Computed values

vdW-DF-cx gives a freestanding sheet of Te3Y (#63) (2L) an E_vac − EF of 4.96 eV. DFT-LDA gives As2GaIn (11-20) (#156) (film thickness 4.1 Å) an ionization potential (IP) of 5.64 eV. r²SCAN gives HfN2Zr (#164) a cell length a of 3.159 Å and a c-axis length of 10.91 Å. HSE06@PBE gives Y2TaNbO8 (C2) a computed largest gap near EF of 5.682 eV and a computed occupied-unoccupied gap of 5.682 eV.